Calculated properties

| formula | space group | system | functional | remark | result |
|---|---|---|---|---|---|
| TlScF6 | R-3 | - | HSE06 hybrid DFT | - | K0 11 GPa |
| C4Br6 | C2/m | - | HSE06+D3(BJ) | - | heat of formation 0.28 eV/atom |
| C6H8Cl2N2Ni | P2/c | at 6 GPa | r²SCAN+rVV10 | - | lowest zone-center optical phonon frequency (negative if imaginary) -48.30 cm^-1 |
| Rh2AgGe | Fm-3m | - | HSE06 hybrid DFT | without LO-TO splitting | ω_max(Γ) 226 cm^-1 |
| CsRbPdC2 | P3m1 | - | r2SCAN meta-GGA | doubtful | mh* (harmonic average over directions) 0.627 mₑ |
| Sn2Si4GeC | Pm | at 6 GPa | GGA-PBEsol | - | D(E) averaged from about 0.2 eV below to about 0.2 eV above EF 0.140 states/eV per atom |
| LiCd2GaS4 | I-4 | biaxial ε∥ = +1.5%, (001) plane | GGA-PBEsol | - | electron band mass 0.20 mₑ |
| Sc2InAlN4 | Cm | - | GGA-PBEsol | - | lowest zone-center optical phonon frequency (negative if imaginary) 149.5 cm^-1; mean electronic dielectric constant ε∞ 8.734; orientationally averaged refractive index in the long-wavelength limit 2.955 |
| Ga9In3N2 | P-3m1 | - | r2SCAN meta-GGA | - | heat of formation 0.19 eV/atom |
| SrMg2As2O8 | P-3 | - | MACE-MPA-0 (machine-learned potential) | - | lowest zone-center optical phonon frequency (negative if imaginary) 62.38 cm^-1 |
| SnPt3Se8 | C2/m | +1.12% shear deformation between [010] and [100] | r²SCAN+D3(BJ) | - | strain-induced change in total energy 0.115 meV atom⁻¹; shearing stress (τ) 0.142 GPa |
| C3H5NTe2 | P-1 | - | rVV10 | - | calculated electronic band gap 1.70 eV |
| Zr3AlC | Pm-3m | ε_biax = +1% in the (001) plane, all other strains zero | LAK | - | D(E) averaged from about 0.2 eV below to about 0.2 eV above EF 0.422 states/eV per atom |
| Fr2KScCl6 | Fm-3m | on the lattice of Fr2KAlCl6 | r2SCAN meta-GGA | - | median of the optical transition energies 10.58 eV |
| Rh2Al3 | P-3m1 | - | PET-OMAD-S (machine-learned potential) | - | atomic volume 15.1 Å³ per atom |
| LaAgOSe | P4/nmm | - | DFT-LDA | - | mh* (harmonic average over directions) 0.414 mₑ |